Within r²SCAN, Al₃As₂Sb (space group #119) (uniaxially strained by +1.5% along [001]) is found to have a directionally averaged hole effective mass (harmonic mean) of 0.238 m_0, an E_strain of 1.272 meV per atom and an axial stress under uniaxial loading (tensile positive) of 1.107 GPa.
Within GGA-PBEsol, Sr2AsVO6 (space group P4/mmm) (on the lattice of Sr2SbVO6) is found to have a magnetic moment of 0.06 μB per atom.
Within PET-OMAD-S (machine-learned potential), GaBPSb (space group R3m) is found to have a Voigt–Reuss–Hill shear modulus of 53.71 GPa, a Hill-averaged Young's modulus of 133.5 GPa, an elastic constant C11 of 167.4 GPa, an elastic constant C12 of 51.67 GPa, an elastic constant C13 of 37.04 GPa and an elastic constant C33 of 192.9 GPa.
Ca2InMnO5 (space group Ima2) was studied in PBE+U, where its magnetic moment equals 0.44 μB per atom.